hexagonal TiTaCu2 intermetallic [P-6m2] was studied in EAM (force field), where its C11 equals 99.30 GPa, its C12 equals 173.6 GPa, its C13 equals 55.13 GPa, its C33 equals 205.8 GPa and its C44 equals 31.77 GPa.
RbO3F [R3m] was studied in r2SCAN meta-GGA (remark: doubtful: the cell is unstable against strain in DFT), where its C11 equals -11.81 GPa, its C12 equals 58.76 GPa, its C13 equals 6.83 GPa, its C33 equals 12.38 GPa and its C44 equals 2.17 GPa.
Within DFT-LDA, cubic lanthanum nitride (LaN2) [Fm-3m] (remark: doubtful: the cell is unstable against strain in DFT) is found to have a C11 of 32.21 GPa, a C12 of 156.5 GPa and a C44 of 32.47 GPa.
hexagonal NbCu intermetallic [P63/mmc] was studied in MACE-MPA-0 (machine-learned potential), where its C11 equals 114.7 GPa, its C12 equals 205.8 GPa, its C13 equals 106.5 GPa, its C33 equals 145.4 GPa and its C44 equals 27.74 GPa.